Simulation summary

With HSE06 + spin-orbit coupling, we obtain for free carriers (electrons) in LaMg2NbN4 [Pmn2_1] a Seebeck coefficient at 600 K (doping 1e+18 per cm³) of -531 μV/K, a Seebeck coefficient at 600 K (doping 1e+19 per cm³) of -334 μV/K, a Seebeck coefficient at 600 K (doping 1e+20 per cm³) of -153 μV/K and a Seebeck coefficient at 600 K (doping 1e+21 per cm³) of -83 μV/K.
With HSE06 + spin-orbit coupling, we obtain for holes in Mg(BF4)F [C2/c] (remark: The holes are so heavy that they may hop rather than move in bands, which the calculation assumes) a Seebeck coefficient at 600 K (doping 1e+18 per cm³) of 896 μV/K, a Seebeck coefficient at 600 K (doping 1e+19 per cm³) of 698 μV/K, a Seebeck coefficient at 600 K (doping 1e+20 per cm³) of 499 μV/K and a Seebeck coefficient at 600 K (doping 1e+21 per cm³) of 300 μV/K.
Calculations on holes in YBr3 [R-3] with HSE06 + spin-orbit coupling yield a Seebeck coefficient at 600 K (doping 1e+18 per cm³) of 649 μV/K, a Seebeck coefficient at 600 K (doping 1e+19 per cm³) of 451 μV/K, a Seebeck coefficient at 600 K (doping 1e+20 per cm³) of 260 μV/K and a Seebeck coefficient at 600 K (doping 1e+21 per cm³) of 108 μV/K.
With HSE06 + spin-orbit coupling, we obtain for positive charge carriers (holes) in Li3VO4·8H2O [P1] (remark: The holes are so heavy that they may hop rather than move in bands, which the calculation assumes) a Seebeck coefficient at 600 K (doping 1e+18 per cm³) of 828 μV/K, a Seebeck coefficient at 600 K (doping 1e+19 per cm³) of 630 μV/K, a Seebeck coefficient at 600 K (doping 1e+20 per cm³) of 431 μV/K and a Seebeck coefficient at 600 K (doping 1e+21 per cm³) of 233 μV/K.
With HSE06 + spin-orbit coupling, we obtain for free carriers (electrons) in CaIn2S4 [Cccm] a Seebeck coefficient at 600 K (doping 1e+18 per cm³) of -537 μV/K, a Seebeck coefficient at 600 K (doping 1e+19 per cm³) of -349 μV/K, a Seebeck coefficient at 600 K (doping 1e+20 per cm³) of -203 μV/K and a Seebeck coefficient at 600 K (doping 1e+21 per cm³) of -72 μV/K.
With HSE06 + spin-orbit coupling, we obtain for free carriers (electrons) in SrMg2P2 [P-3m1] a Seebeck coefficient at 600 K (doping 1e+18 per cm³) of -615 μV/K, a Seebeck coefficient at 600 K (doping 1e+19 per cm³) of -417 μV/K, a Seebeck coefficient at 600 K (doping 1e+20 per cm³) of -225 μV/K and a Seebeck coefficient at 600 K (doping 1e+21 per cm³) of -70 μV/K.
Calculations on electrons in BaHBr [P4/nmm] with r²SCAN + spin-orbit coupling yield a Seebeck coefficient at 600 K (doping 1e+18 per cm³) of -504 μV/K, a Seebeck coefficient at 600 K (doping 1e+19 per cm³) of -308 μV/K and a Seebeck coefficient at 600 K (doping 1e+20 per cm³) of -132 μV/K.
With HSE06 + spin-orbit coupling, we obtain for electrons in Ag6TeO6 [R-3] a Seebeck coefficient at 600 K (doping 1e+18 per cm³) of -490 μV/K, a Seebeck coefficient at 600 K (doping 1e+19 per cm³) of -295 μV/K and a Seebeck coefficient at 600 K (doping 1e+20 per cm³) of -122 μV/K.
With r²SCAN + spin-orbit coupling, we obtain for positive charge carriers (holes) in Ba2TiOF6 [Cc] a Seebeck coefficient at 600 K (doping 1e+18 per cm³) of 736 μV/K, a Seebeck coefficient at 600 K (doping 1e+19 per cm³) of 538 μV/K, a Seebeck coefficient at 600 K (doping 1e+20 per cm³) of 339 μV/K and a Seebeck coefficient at 600 K (doping 1e+21 per cm³) of 137 μV/K.
Calculations on positive charge carriers (holes) in LiSr2Si3 [Fddd] with HSE06 + spin-orbit coupling yield a Seebeck coefficient at 600 K (doping 1e+18 per cm³) of 5 μV/K, a Seebeck coefficient at 600 K (doping 1e+19 per cm³) of 13 μV/K, a Seebeck coefficient at 600 K (doping 1e+20 per cm³) of 77 μV/K and a Seebeck coefficient at 600 K (doping 1e+21 per cm³) of 62 μV/K.
Calculations on free carriers (electrons) in ordered HgGeAs1.5P0.5 [C2] with HSE06 + spin-orbit coupling yield a Seebeck coefficient at 600 K (doping 1e+18 per cm³) of -67 μV/K and a Seebeck coefficient at 600 K (doping 1e+19 per cm³) of -62 μV/K.
Calculations on electrons in Ag2HgSnTe3S [Cm] with HSE06 + spin-orbit coupling yield a Seebeck coefficient at 600 K (doping 1e+18 per cm³) of -315 μV/K, a Seebeck coefficient at 600 K (doping 1e+19 per cm³) of -165 μV/K and a Seebeck coefficient at 600 K (doping 1e+20 per cm³) of -92 μV/K.